Si₂CN₄ (Aea2, No. 41), substitutional Bi impurity at the Si site by HSE06 hybrid DFT => d_min(Bi–N), q = -2 2.24 Å, Bi dopant offset from the lattice site at q = -2 1.09 Å, d_min(Bi–N), q = -3 2.24 Å, Bi dopant offset from the lattice site at q = -3 1.25 Å